Simulation summary

compound  symmetry  functional  result
monoclinic ordered ZnSnSb$_{1.5}$As$_{0.5}$  No. 5  r²SCAN  density 5.61 g/cm³; energy above competing phases 11 meV/atom; cohesive energy 2.63 eV/atom
In3AlAs4  P-43m  r2SCAN+rVV10  density 5.23 g/cm³; energy above competing phases 8 meV/atom; cohesive energy 3.41 eV/atom
triclinic La$_2$W$_2$O$_9$  -  r²SCAN  density 7.47 g/cm³; energy above competing phases -24 meV/atom; cohesive energy 6.83 eV/atom
orthorhombic As1 In3 P2  No. 44  r2SCAN+rVV10  density 5.06 g/cm³; energy above competing phases 3 meV/atom; cohesive energy 3.37 eV/atom
hexagonal Ba1 Li1 P1  No. 187  r²SCAN  density 3.81 g/cm³; energy above competing phases 39 meV/atom; cohesive energy 3.40 eV/atom
trigonal Al1 P1 S1 Zn1  No. 156  r²SCAN  density 3.21 g/cm³; cohesive energy 3.70 eV/atom
orthorhombic Hf1 N2 Ti2  No. 71  r2SCAN+rVV10  density 8.22 g/cm³; energy above competing phases -14 meV/atom; cohesive energy 6.96 eV/atom; states at Fermi level 0.40 per eV per atom
orthorhombic Sc3 Se1  No. 63  r²SCAN  density 4.17 g/cm³; energy above competing phases 26 meV/atom; cohesive energy 4.54 eV/atom; states at Fermi level 0.68 per eV per atom
tetragonal Au1 Dy5 Tl4  No. 123  GGA-PBEsol  density 12.09 g/cm³; states at Fermi level 0.70 per eV per atom
Y2OsC2  Pnma  r²SCAN  density 8.04 g/cm³; energy above competing phases -23 meV/atom; cohesive energy 6.81 eV/atom; states at Fermi level 0.49 per eV per atom
orthorhombic Ge1 Ta1  No. 62  r²SCAN  density 12.70 g/cm³; energy above competing phases 264 meV/atom; cohesive energy 5.99 eV/atom; states at Fermi level 0.67 per eV per atom
Ta5W2  I4/mmm  r²SCAN  density 17.40 g/cm³; energy above competing phases 10 meV/atom; cohesive energy 8.02 eV/atom; states at Fermi level 0.97 per eV per atom
orthorhombic Ca1 Cd2 Pt1  No. 62  r²SCAN  density 8.53 g/cm³; energy above competing phases 7 meV/atom; cohesive energy 3.10 eV/atom; states at Fermi level 0.46 per eV per atom
rhombohedral I2 Sc2 Te1  No. 166  r2SCAN+rVV10  density 5.16 g/cm³; energy above competing phases 12 meV/atom; cohesive energy 4.09 eV/atom; states at Fermi level 0.52 per eV per atom
trigonal Ni4 O9 V2  No. 165  r2SCAN+U  density 5.48 g/cm³; energy above competing phases 70 meV/atom
monoclinic Dy2 Ni1 Si2  No. 12  r²SCAN  density 7.81 g/cm³; energy above competing phases 6 meV/atom; states at Fermi level 0.48 per eV per atom